pristine AlAs(110), reaction GeH4(g) → GeH3* + H* (dissociative adsorption; GeH3 goes to the Al atom and H to the As atom) at two bonded surface atoms (bare Al and bare As), 1.36 nm² supercell | r2SCAN+rVV10 | Ge-Al distance at the transition state (a bond that the reaction forms) 2.61 Å | H-As distance at the transition state (a bond that the reaction forms) 1.80 Å | Ge-H distance at the transition state (a bond that the reaction breaks) 2.00 Å | lower bound on the transition state's imaginary frequency 552 cm-1